Simulation summary

NiSi [Pnma], vacancy-assisted Bi migration, Si sublattice, paired with V_Si, lattice parameters b < a < c by optB86b-vdW on r2SCAN geometries (remark: not checked against measurements) → E_b(solute–vacancy), with E_b > 0 for attraction 0.66 eV
GaN, F_i-As_N, charge 0, spin 1/2, about Cs symmetry, nucleus: Ga with 4 N at 1.93 to 1.95 Å, 4.5 Å from the atom with the most spin, mean of 2 alike by HSE06 (remark: this charge is never the stable one; rough, as it's sensitive to the k-mesh; the isotropic part lacks core polarization) → gallium-69 hyperfine parameter along the principal axis of weakest coupling -5.17 MHz, middle principal value of A(⁶⁹Ga) by magnitude -10.8 MHz, principal value of A(⁶⁹Ga) with the greatest magnitude -11.5 MHz
reaction MoO2(acac)2* → MoO(acac)2* + O* on Mo(321) precovered with 5.4 CH3 per nm², 1.67 nm² cell, acac: acetylacetonate by optB88-vdW//rev-vdW-DF2 (remark: the same calculation in rev-vdW-DF2 missed its lab check on clean surfaces' barriers; the barrier may be far too high, as the path may not begin at the reactant's lowest pose; the layer rearranges into a higher form than its reference, and a lower one may exist; the search may have missed a lower arrangement of the layer; the clean surface was searched harder than the layer; it binds differently on the clean surface) → ΔE_TS relative to the clean surface (gas-phase reference for both) 2.99 eV
β-ZrF4(100) + 1 ZrF4 unit, ligand transfer F* + SnCl4 → Cl* + SnFCl3, which hands Cl to the added Zr atom (originally bonded to 6 F), 1.54 nm^2 surface supercell by r2SCAN+rVV10 → zero-point correction to the adsorption energy before reaction 0.05 eV, reaction ZPE change, ΔZPE_rxn (separated products minus separated reactants) 0.00 eV
amorphous phase of In-Ga-Zn-O with 3:2:1 cation stoichiometry, O atom (bonded to 3 In; 3.63 Å from the defect) at interstitial H (charge -1; as H on metal; nearest metals In at 1.8 Å, In at 1.9 Å, In at 2.7 Å, In at 3.0 Å and Zn at 3.2 Å) by LAK on r2SCAN geometries (remark: such values missed their lab check; a learned potential made the glass; usually not the lowest form at this charge) → ¹⁷O quadrupole coupling constant (C_Q) 4.91 MHz
gas-phase oxidative addition TaHCp2 + HI → TaH2Cp2I by ωB97M-V//ωB97X-D3(BJ) (remark: this method missed its lab check on transition metals' reaction enthalpies; strong spin-orbit coupling is left out) → ΔH of reaction at 298 K -211.5 kJ/mol, reaction Gibbs free energy (T = 100 °C, p = 1 bar) -145.8 kJ/mol, reaction Gibbs free energy (T = 200 °C, p = 1 bar) -127.7 kJ/mol, reaction Gibbs free energy (T = 300 °C, p = 1 bar) -109.5 kJ/mol, reaction Gibbs free energy (T = 400 °C, p = 1 bar) -91.3 kJ/mol
AlN (hexagonal, P63mc) with 2.78% Tl occupancy on the Al site (1.3×10²¹ cm⁻³), periodic dopants in charge state q = 0, undoped lattice parameters from r2SCAN, w/o SOC by LAK on r2SCAN geometries (remark: not checked against measurements) → conduction band velocity renormalization v/v_undoped at the nominal Fermi level for one electron per dopant (corrected for Brillouin-zone folding) 0.94, spectral weight of the unfolded conduction band at the level corresponding to one electron per dopant 85 %, Tl contribution to the conduction band at the energy reached by filling it with one electron per dopant 4.8 %, host CB weight on the substitution site before doping (at E_F for one electron per dopant) 1.9 %
(001)-oriented polar orthorhombic ZrO2 (space group Pca2_1) between short-circuited titanium-terminated TiN(111) electrodes, 8 cation planes thick, rock-salt TiN strained to fit the film, abrupt single-domain model, polarization counted from cubic fluorite, with 1/2 O added and 1/2 H added for each outermost cation at its top interface, polarized toward the top interface by LDA on r2SCAN+rVV10 geometries (remark: not checked against measurements; a band edge is near the Fermi level in r2SCAN+rVV10, so carriers may spill into the film in the reference capacitor; electrons in the film probably pin an interface's barrier in the reference capacitor) → ΔΦ_Bn (top interface, vs. stoichiometric interface) 0.32 eV
unmodified NiAl (110) surface, ordered monolayer of the phosphonic acid C11H23O3P (R-PO(OH)2 → RPO3H* + ½ H2, R = undec-10-enyl), 3.46 molecules/nm², 2 per cell by BEEF-vdW on rev-vdW-DF2 geometries (remark: not checked against measurements) → energy change per molecule on reaction of the gas with the uncoated surface (negative if energy is released) -2.71 eV, substrate work function before coating 4.91 eV
amorphous In-Ga-Zn oxide (In:Ga:Zn = 1:3:6), Zn atom (bonded to 4 O; 3.08 Å from the defect) at interstitial H (charge -1; as H on metal; nearest metals Zn at 1.7 Å, Ga at 1.7 Å, Zn at 2.5 Å, Zn at 2.9 Å and Zn at 3.1 Å) by HSE06 on r2SCAN geometries (remark: such values missed their lab check; a learned potential made the glass; usually not the lowest form at this charge) → ⁶⁷Zn C_Q -7.4 MHz
hydroxylated α-Al2O3(0001), with 15.3 bridging OH per nm², reaction O-H* + Ti(OMe)4 → O-Ti(OMe)3* + MeOH (first ligand exchange), slab area 1.37 nm² per cell by transition-state theory on HSE06-D3(BJ)//r2SCAN+rVV10 (remark: r2SCAN+rVV10 missed its lab check on barriers; a higher saddle may lie on the way) → base-10 logarithm of the forward reaction rate constant (s⁻¹) from the adsorbed complex at 100 °C 4.2, base-10 logarithm of the forward reaction rate constant (s⁻¹) from the adsorbed complex at 200 °C 5.8, base-10 logarithm of the forward reaction rate constant (s⁻¹) from the adsorbed complex at 300 °C 6.9, base-10 logarithm of the forward reaction rate constant (s⁻¹) from the adsorbed complex at 400 °C 7.7
GaAs (F-43m) with Ti on 3.12% of the Ga sites (6.9×10²⁰ cm⁻³), periodic array of neutral dopants, at the undoped r2SCAN lattice, site symmetry -42m, no spin-orbit coupling by TASK on r2SCAN geometries (remark: not checked against measurements; another form is close in energy, and other methods may prefer it) → atom-projected weight of Ti at the conduction band edge E_C 0.1 %, minority-minus-majority spin splitting of the conduction band minimum (CBM) 0.003 eV
Pt2Al3 [P-3m1], freestanding 0.85-nm-thick (01-12)-oriented thin film, 12-layer slab by PBEsol on rescaled r2SCAN geometries (remark: this method missed its lab check on elements' work functions) → work function Φ 4.69 eV
thermal ALD of Mo5Si3 on Si-terminated Mo5Si3(110) using Mo(CO)6, Si2Cl6 and H2 in sequence, doses: 10 Pa for 2 s then 100 Pa for 10 s then 100 Pa for 10 s, with 5 s purges by a mean-field microkinetic model on rev-vdW-DF2 (worse than guessing on published processes) (remark: this model missed its lab check; growth from the precursor alone may be false; the model has no sink for the precursor's carbon, so any that stays limits growth; no growth of Mo5Si3; that may be false, as this functional puts deposition too far uphill) → net Mo GPC at 300 °C 0.048 atoms/nm², net Si GPC at 300 °C 0.00 atoms/nm², net Mo GPC at 400 °C 0.11 atoms/nm², net Si GPC at 400 °C 0.00 atoms/nm²
amorphous InGaZnO4 (cooled at 270 K/ps), O atom (of a hydroxyl; neighbours Zn at 2.04 Å (which has 6 O), Zn at 2.06 Å (4 O), In at 2.24 Å (6 O); H at 0.975 Å; 0.98 Å from the defect) at interstitial H (charge +1; as a hydroxyl; nearest metals Zn at 2.4 Å, Zn at 2.5 Å, Ga at 2.6 Å, In at 2.8 Å and Zn at 2.8 Å), 1 eV broadening, energy scale calibrated to ZnO's measured peak by LAK with a full core hole on r2SCAN geometries (remark: not checked against measurements; a learned potential made the glass; includes a lasting rearrangement of the glass) → O K-edge absorption cross section at the 1st of 2 peaks 1.56 Mb, O K-edge XANES peak height (absolute cross section, 2nd of 2 peaks) 1.09 Mb
amorphous phase of In-Ga-Zn-O with 2:1:3 cation stoichiometry, O atom (bonded to 3 In and 1 Zn; 3.22 Å from the defect) at an O vacancy holding one H (charge -1; as H on metal; the missing O was bonded to 2 In, 1 Ga and 1 Zn; nearest metals In at 2.0 Å, In at 2.2 Å, Zn at 2.5 Å, Ga at 3.0 Å and Zn at 3.1 Å) by r2SCAN (remark: not checked against measurements; a learned potential made the glass; metals trap two of the electrons, and in HSE06 such forms are almost never as stable as charge +1; without the cell's charged background, about 0.2 eV higher per unit of positive charge; with the core hole its sign may differ) → initial-state O 1s core-level shift (CLS) from the mean O binding energy in the defect-free film -0.06 eV, initial-state O 1s core-level shift (CLS) from the same atom's binding energy in the pristine structure 0.08 eV
aqueous cleavage of the Si-Si bond of SiF-Si across the dimer of a nine-atom cage cut from Si(100) and capped with H (a cluster model of silicon) by water, associative pathway in pure water, 3 extra explicit H2O by ωB97M-V/SMD//B3LYP-D4 (remark: this method missed its lab check) → ΔE_elec of the reactant complex vs. separated reactants -24.0 kJ/mol, E_elec rel. to isolated reactants (TS1, Si-O formation/H transfer) 25.7 kJ/mol, electronic energy of adduct IM1 with respect to the separated reactants 9.6 kJ/mol, E_el(TS2, Si–Si breaking) − E_el(separated reactants) 17.6 kJ/mol, relative electronic energy of the second intermediate (bond cleaved, new group at the center, separated reactants set to zero) 13.6 kJ/mol, ΔE_elec of the third TS (2 H transfers) relative to the isolated reactants 30.7 kJ/mol
B on Si's site with added H near the interface of nitrided SiO2 on the polar faces of 4H-SiC, depth 3.7 Å into 4H-SiC measured from interface 1, the (0001) Si face of 4H-SiC facing nitrided SiO2 by HSE06 (remark: one site in one model; one charge is only metastable; this method missed its lab check) → (0/-1) charge transition level above the VBM of 4H-SiC 3.51 eV
Si2H6 adsorption on the pristine TiN(111) slab with Ti termination, molecular adsorption, coverage 1.08 nm⁻² by rev-vdW-DF2 (remark: at best metastable, as a reacted form is lower in r2SCAN+rVV10) → shortest adsorbate–surface H–Ti distance 1.78 angstrom
Ir(CH2CHCHCH2)* + O* → Ir(CH2CHCHCH)* + OH* on Ir(100) by r2SCAN+rVV10//rev-vdW-DF2 (remark: the same calculation in rev-vdW-DF2 missed its lab check) → E_a relative to separately adsorbed reactants 1.05 eV
a-In-Mg-O (In:Mg = 5:1) containing an H_i defect, 145-atom model no. 5 by DD-PBE0 + transition-state theory with r2SCAN prefactors (remark: a learned potential made the glass; the activation energy is too high, to judge by measurements on In-Ga-Zn oxides) → diffusion activation energy of the defect (charge state +1, 100–400 °C) 0.90 eV, lg(D_0 / cm² s⁻¹), charge state +1, Arrhenius fit over 100–400 °C -2.6
In2O3 in the amorphous phase, O atom (bonded to 4 In; 3.76 Å from the defect) at an O vacancy holding two H (charge +2; as one H on metal and a hydroxyl; the missing O was bonded to 3 In; nearest metals In at 2.2 Å, In at 2.3 Å, In at 2.4 Å, In at 3.2 Å and In at 3.2 Å) by HSE06 on r2SCAN geometries (remark: such values missed their lab check; a learned potential made the glass) → ¹⁷O quadrupole coupling constant (C_Q) -2.19 MHz
bare (110) facet of InAs, etch step *InCl + Cl2(g) → *InCl-Cl + Cl (on 1 As), where Cl is shared with In (Cl2 splitting its Cl-Cl bond; once the site has reacted with 1 Cl2), 1.57 nm^2 surface supercell by r2SCAN+rVV10 → zero-point correction to the adsorption energy before reaction 0.01 eV, difference in zero-point vibrational energy between the product and the separated reactants 0.02 eV
hydroxyl-terminated monoclinic HfO2 (-111) (terminal OH: 2.3 nm⁻², bridging OH: 2.3 nm⁻², H2O: 2.3 nm⁻²), C atom (bonded to 2 H, N and C; one of 4 alike) of intact adsorbed Hf(NEtMe)4, coverage 0.76 × 10¹⁴ cm⁻² by HSE06 ΔSCF on r2SCAN+rVV10 geometries (remark: not checked against measurements; at best metastable, as a reacted form is lower; a bond of the surface opens) → carbon 1s core-electron binding energy shift (ΔCEBE) from C bonded to 2 H, N and C in gaseous tetrakis(ethylmethylamino)hafnium -0.81 eV